Computed values

1. bare Ru(0001) surface, N atom (bonded to 2 C and Ta; one of 2 alike) of intact adsorbed Ta(NMe2)5, 0.99 nm⁻² coverage: PBEsol ΔSCF on r2SCAN+rVV10 geometries (remark: not checked against measurements; at best metastable, as a reacted form is lower; the hole is probably overscreened in this small cell; a charge-transfer final state, so the main line may lie higher) core-level N 1s binding-energy shift (relative to N bonded to 2 C and Ta in gaseous Ta(NMe2)5, a mean over 5 such atoms, after adding the adsorbate-free surface's work function) 0.11 eV
2. single Pt adatom on monolayer h-BN under 3% of biaxial tension: transition-state theory on PBEsol with r2SCAN+rVV10's prefactor (remark: the same calculation in r2SCAN+rVV10 missed its lab check on barriers) k_hop per path along the easiest direction (T = 25 °C) 0.019 s⁻¹, k_hop per path along the easiest direction (T = 100 °C) 12 s⁻¹, k_hop per path along the easiest direction (T = 250 °C) 19000 s⁻¹, k_hop per path along the easiest direction (T = 400 °C) 1.1e+06 s⁻¹
3. Cd-substituted wurtzite ZnO (25% cation-site substitution), (0001) film, +2% biaxial strain, one Zn36Cd12O48 SQS, lowest-barrier unconstrained switching path found, 48 f.u.: r2SCAN+rVV10 volume per cation site at the transition state 25.75 Å3, c/a at the transition state 1.532, calculated E_gap (at the transition state) 0.8 eV
4. a-In-Zn-O (cation ratio In:Zn = 1:2), 48 Zn atoms, defect-free quenched configuration #4: r2SCAN with semicore states (remark: such values missed their lab check; a learned potential made the glass) mean absolute ⁶⁷Zn NQCC (C_Q) over all Zn nuclei 21.1 MHz, magnitude of the ⁶⁷Zn quadrupole coupling constant C_Q averaged over the 38 atoms with 4 O nearest neighbors 19.9 MHz, magnitude of the ⁶⁷Zn quadrupole coupling constant C_Q averaged over the 8 atoms with 5 O nearest neighbors 19.3 MHz
5. gaseous OsO2F, name: fluorodioxoosmium: binary-encounter-Bethe (BEB) theory on Hartree-Fock orbitals with an ωB97M-V threshold (remark: not checked against measurements; its ionization threshold is unsure) total EI cross section (12 eV) 0.0474 Å²
6. (100) surface of TiN, initially bare, where 8.4 N per nm² are each replaced by 2 O, recoil ejection of TiO from the surface, single trajectory, E_recoil = 12.57 eV, TiO with its bridging ligands kicked collectively along the outward normal, 1 Ti–N + 3 Ti–O + 2 O–Ti bonds to the surface, Ti depth 2.55 Å below the top atom, cell area 0.71 nm², 0 K: r2SCAN molecular dynamics TiO kinetic energy perpendicular to the surface at 99.55 fs 1.20 eV, TiO kinetic energy perpendicular to the surface at 127.61 fs 0.97 eV, TiO kinetic energy perpendicular to the surface at 155.68 fs 0.84 eV, TiO kinetic energy perpendicular to the surface at 189.37 fs 0.75 eV
7. a-Ga-Zn-O (cation ratio Ga:Zn = 5:1), O atom (bonded to 3 Ga; 3.44 Å from the defect) at interstitial H (charge -1; as a hydroxyl; nearest metals Zn at 2.5 Å, Ga at 2.5 Å, Ga at 2.6 Å, Ga at 2.6 Å and Ga at 2.8 Å): r²SCAN (remark: not checked against measurements; a learned potential made the glass; metals trap two of the electrons; without the cell's charged background, about 0.2 eV higher per unit of positive charge; with the core hole its sign may differ) initial-state chemical shift of the O 1s binding energy from its mean in the defect-free film -0.30 eV, change in the atom's initial-state O 1s binding energy on introducing the defect -0.26 eV
8. CaMgSi2O6 with an amorphous structure, reaction Ca-O + NH3 → Ca-NH2 + H-O of one molecule with one Ca-O bond, at one 2.44 Å bond picked as typical, with the attacked Ca bonded to 5 O, and the leaving O to 1 Si, 1 Mg and 2 Ca at angles of 90°, 95° and 123° to the bond, with the molecule beside it, before it reacts: r2SCAN+rVV10 (remark: a learned potential made the glass) Bader effective charge of the Ca being attacked 1.63 e, q_Bader(leaving O) -1.61 e, q_Bader(N of the molecule) -1.22 e, QTAIM charge of the transferred H atom 0.41 e
9. P on Si's site with added H near the interface of SiO2 on the polar faces of 4H-SiC, 0.8 Å into the 4H-SiC from interface 1, the Si face, (0001), of 4H-SiC against SiO2: HISS (remark: one site in one model; the same calculation in HSE06 missed its lab check) thermodynamic transition level ε(+2/+1) relative to the 4H-SiC valence band maximum 1.18 eV
10. 6-atom Sn cluster on CH3-terminated Si(111), with one CH3 per top-layer Si atom, adsorption only, no surface reaction: rev-vdW-DF2 (remark: the same calculation in r2SCAN+rVV10 missed its lab check) ΔE(upright or heaped − flat-lying) -1.32 eV
11. rutile GeO2 (space group P42/mnm), aluminum-for-germanium substitution paired with a gallium-for-germanium substitution, charge -1, spin 1/2, about Cs symmetry, nucleus: O with 1 Ge at 1.95 Å, 1 Al at 1.98 Å and 1 Ga at 2.05 Å, with the most spin: r2SCAN on HSE06 geometries (remark: in a test radical the isotropic part was over 25% off the all-electron value) ¹⁷O hyperfine coupling (A_xx + A_yy + A_zz)/3 -70.6 MHz, ¹⁷O anisotropic hfi parameter (A∥ − a)/2 -89.2 MHz
12. C (space group Fd-3m), substitutional sulfur, charge +1, spin 1/2, about C3v symmetry, nucleus: C with 4 C at 1.53 to 1.55 Å, 3.9 Å from the atom with the most spin, mean of 6 alike: r2SCAN on HSE06 geometries net spin within the atom's Voronoi cell 0.005 electrons
13. short-circuited Mo(110)/Hf0.5Zr0.5O2(001)/Mo(110) capacitor with a polar Pca2_1 film, abrupt single-domain model, ordered alloy of 8 cation layers, bcc Mo coherently strained to the film, cubic fluorite as the polarization reference, 1/2 ML of O added at the top interface (1 ML = one per outermost cation): RPBE on r2SCAN+rVV10 geometries (remark: not checked against measurements; such voltages were far off in lab checks, mostly with the wrong sign) V_built-in (top-electrode minus bottom-electrode electron barrier, zero electric displacement) -0.06 V
14. a-InGaZnO (In:Ga:Zn = 10:1:1), In atom (bonded to 5 O; 2.75 Å from the defect) at an O vacancy holding one H (charge +1; as H on metal; the missing O was bonded to 3 In and 1 Zn; nearest metals In at 2.2 Å, In at 2.3 Å, Zn at 2.7 Å, In at 2.7 Å and Zn at 3.6 Å): HSE06 on r2SCAN geometries (remark: such values missed their lab check, which had only other elements; a learned potential made the glass) ¹¹⁵In NQCC (C_Q) -451 MHz
15. grain boundary diffusion of As along the Σ5 (310)[001] symmetric tilt grain boundary in fcc Rh: GGA-PBEsol (remark: the same calculation in r2SCAN missed its lab check) relative energy of substitutional As, referenced to the most stable As state there 0.00 eV, ΔE(As_Rh–V_Rh) vs. the lowest-energy As configuration there 1.11 eV, relative energy of the As interstitial or interstitialcy, referenced to the most stable As state there 0.38 eV
16. bare AlN(10-10), Si atom (bonded to 3 H and N, and to N of the surface) of intact adsorbed SiH3(NMe2), coverage 1.08 per nm²: PBEsol ΔSCF on r2SCAN+rVV10 geometries (remark: its lab check passed, but had no case like this; at best metastable, as a reacted form is lower) BE(Si 2p3/2) relative to E_vac of the surface prior to adsorption (single-line experimental calibration) 106.06 eV
17. zinc-blende GaAs, antisite gallium on the arsenic sublattice paired with a magnesium-for-gallium substitution, lowest-energy configuration for each charge state: DD-r2SCAN lowest principal elastic dipole moment at charge 0 (positive sign: defect expands the lattice) 0.0 eV, second-largest principal component of the elastic dipole tensor for charge state 0 (positive if the defect expands the lattice) 6.2 eV, largest principal value of the elastic dipole tensor in charge state 0 (positive for lattice expansion) 11.3 eV
18. a-InGaZnO (In:Ga:Zn = 2:1:2), O atom (bonded to 2 In and 1 Zn; 3.73 Å from the defect) at interstitial H (charge -1; as a hydroxyl; nearest metals In at 2.6 Å, Zn at 2.6 Å, Zn at 2.6 Å, In at 2.7 Å and In at 2.8 Å): HSE06 on r2SCAN geometries (remark: such values missed their lab check; a learned potential made the glass; it may ionize in a larger cell; metals trap two of the electrons, and in HSE06 such forms are almost never as stable as charge +1) C_Q (e²qQ/h) of ¹⁷O 3.30 MHz
19. SiH2Cl adsorbed on Si-terminated MnP-structured RhSi(011) (b < a < c) precovered with 8.8 Cl nm⁻², 1.58 nm² surface supercell: rev-vdW-DF2 (remark: the layer rearranges into a higher form than its reference, and a lower one may exist; an adsorbed state may be short-lived) Bader charge on the adsorbate (net) 0.20 e, ΔΦ_ads -0.28 eV, wavenumber of the stiffest harmonic adsorbate mode 2245 1/cm
20. a single W adatom at an A step (with a square microfacet) of Ir(111): GGA-PBEsol adatom energy at the step bottom relative to the terrace -1.692 eV
21. α-quartz SiO2 (space group P3221), aluminum-for-silicon substitution paired with lithium in an interstitial position, charge +1, spin 1/2, about C1 symmetry, nucleus: O with 2 Si at 1.60 to 1.64 Å, 2.52 Å from the atom with the most spin: DD-PBE0 on HSE06 geometries (remark: HSE06, which gave the structure, may spread the hole too far) ¹⁷O hyperfine coupling (A_xx + A_yy + A_zz)/3 -15.4 MHz, ¹⁷O anisotropic hfi parameter (A∥ − a)/2 -10.7 MHz, ¹⁷O quadrupole coupling constant -5.20 MHz, net spin within the atom's Voronoi cell 0.054 electrons
22. diffusion of the pair of substitutional S and a vacancy on Si sites along the (112)[1-10] symmetric tilt grain boundary in C11b WSi2: GGA-PBEsol (remark: not checked against measurements) E_seg relative to the same defect in bulk WSi2 (negative = bound) -2.39 eV
23. Ni2Si (space group Pnma), magnesium-for-silicon substitution: PBEsol on r2SCAN geometries (remark: not checked against measurements) dissolution energy of Mg with elemental bulk Mg and Si as reference states 1.35 eV
24. β-Si3N4 (space group P63/m), niobium-for-silicon substitution, charge 0, spin 1/2, about Cs symmetry, nucleus: Nb with 5 N at 1.94 to 2.76 Å, part of the defect and with the most spin: HSE (remark: not checked against measurements) ⁹³Nb quadrupolar coupling constant (C_Q) -59.3 MHz, asymmetry parameter η 0.09
25. a-In-Ga-O (cation ratio In:Ga = 3:1), O atom (bonded to 3 In and 1 Ga; 3.09 Å from the defect) at an O vacancy with one H 3.6 Å away (charge -1; as H on metal; the missing O was bonded to 3 In and 1 Ga; the metals nearest to the vacant site are Ga at 1.3 Å, In at 1.7 Å, In at 2.6 Å, In at 2.6 Å and In at 3.7 Å): r²SCAN (remark: not checked against measurements; a learned potential made the glass; metals trap two of the electrons, and in HSE06 such forms are almost never as stable as charge +1; without the cell's charged background, about 0.2 eV higher per unit of positive charge; with the core hole its sign may differ) initial-state chemical shift of the O 1s binding energy from its mean in the defect-free film 0.60 eV, change in the atom's initial-state O 1s binding energy on introducing the defect 0.06 eV
26. I-covered Nb(110) at a coverage of 3.3 I atoms/nm², starting from the clean surface, surface unit cell of 0.92 nm²: r2SCAN+rVV10 mean Bader charge per added iodine atom bonded to 3 Nb -0.60 e, mean length of the I-Nb bonds formed by added I with Nb coordination number 3 2.955 Å
27. clean gold (111) surface, ordered monolayer of the carboxylic acid C8H8O2 (R-COOH → RCOO* + ½ H2, R = benzyl), packing density 3.43 molecules/nm², 1 per supercell: rev-vdW-DF2 (remark: not checked against measurements; without the herringbone reconstruction) ΔE_rxn per molecule (vs uncoated surface + gas, negative if favourable) -0.25 eV, areal reaction energy ΔE/A (uncoated surface and gas as reference, ΔE < 0 favorable) -0.9 eV/nm², WF of the uncoated surface 5.46 eV
28. substitutional P on the Ta site in amorphous Ni50Ta50, site-averaged: PBEsol on r2SCAN geometries (remark: not checked against measurements; a learned potential made the glass; only 2 sites gave a value) site-substitution energy against elemental bulk P and Ta -1.43 eV
29. gaseous PH(NiPr2), name: (diisopropylamido)hydridophosphorus: ωB97M-V//ωB97X-D3(BJ) (remark: not checked against measurements) adiabatic ionization energy 6.31 eV
30. TiO2 with an amorphous structure, reaction Ti-O + H2S → Ti-SH + H-O of one molecule with one Ti-O bond, attack at Ti 5-fold coordinated by O, leaving O 2-fold coordinated by Ti with a 143° bond angle, one 2.08 Å bond chosen for low TS and product energies: transition-state theory on r2SCAN+rVV10 (remark: not checked against measurements; a learned potential made the glass; other bonds change too; the search is unsure in glasses with a metal; includes the molecule's move from another atom, where it may react more easily; the attacked bond doesn't fully break; no tunnelling or back reaction) lg k at 400 °C (rate constant k in s⁻¹, reactant molecule already beside the bond) 10.4, lg k at 900 °C (rate constant k in s⁻¹, reactant molecule already beside the bond) 11.5
31. bare Mo(110) surface, Al atom (bonded to C and 2 Cl, and to 2 Mo of the surface) of intact adsorbed AlMeCl2, 0.89 nm⁻² coverage: r2SCAN on r2SCAN+rVV10 geometries (remark: at best metastable, as a reacted form is lower) ground-state Bader charge of Al 1.88 e, Q_Bader of Al (final state, incl. core-hole charge) 1.23 e, Bader electron gain ΔN of the adsorbate in response to core ionization (overestimates the transferred charge) 1.34
32. antiparallel bilayer of GaSe-type AlSe midway between AbbA BaaB and AbbA CbbC stacking, stacking listed bottom to top, anions in uppercase: HSE06-D3(BJ) on r2SCAN+rVV10 geometries (remark: not checked against measurements; sensitive to the layer spacing, which this method didn't relax) stacking energy relative to AbbA BaaB 18.64 meV per unit cell